Formula & System & Method & Shortest bond from adsorbate N to surface Co [Å] & Longest C-N bond length within the adsorbate [Å] & C-C bond length within the adsorbate [Å] \\
\hline
Me-amd adsorbed on Co(0001) & Me-amd: N,N'-dimethylacetamidinate & rev-vdW-DF2 & 1.95 & 1.47 & 1.50 \\